Calculated properties

silicon carbide (SiC) (P-6m2), [1-100] axis strained uniaxially by +1%; hybrid DFT (HSE06); calculated Eg (direct) 2.690 eV [experiment: unstrained SiC (3C, F-43m): smallest direct gap 5.8 eV (X5v-X1c critical point transition, assigned with band calculation, reflectivity)]
antifluorite rubidium selenide, at 2 GPa; SCAN; calculated Eg (direct) 2.798 eV
Sn3S5Se (P3m1), -1.5% biaxial strain in the (0001) plane; HSE06@PBE; calculated Eg (direct) 1.943 eV
BaHfTi2O7 (Imma), at 4 GPa; DFT-LDA; calculated Eg (direct) 2.527 eV